DFT results

When orthorhombic ordered MgSb₀.₅P₁.₅ (Cmc2₁) is calculated with r2SCAN, the ΔEf is -0.33 eV/atom.